Calculated properties

## O vacancy with added H near the interface of SiO2 on the polar faces of 4H-SiC (model 3), in a-SiO₂ 0.8 Å from interface 1, the Si-face 4H-SiC(0001)/a-SiO₂ interface
TASK results
remark: one site in one model; shallow levels aren't counted; its depth differs with its charge
stable charge state at the VBM of 4H-SiC: 1 e
q(EF = EC), 4H-SiC: -1 e